First-principles data

the reaction Ru(C6H6)(chd)* → Ru(cyclo[CH2CHCHCHCHCH])(C6H6)* + H* on Ru(10-15) precovered with 5.9 O per nm², 1.69 nm² cell, chd: 1,3-cyclohexadiene by RPBE//rev-vdW-DF2 (remark: the barrier may be far too high, as the path may not begin at the reactant's lowest pose; the layer rearranges into a higher form than its reference, and a lower one may exist; the search may have missed a lower arrangement of the layer; the barrier may be too low, as DFT didn't follow the whole path) -> transition-state level on the energy profile, with the gas-phase reactant as zero 0.39 eV